Simulation summary

trigonal Co₂GaGe₂ in P-3m1, No. 164 by rMS-RPBEl (remark: doubtful: it includes the strain energy of another functional's geometry) -> formation energy per atom -0.24 eV/atom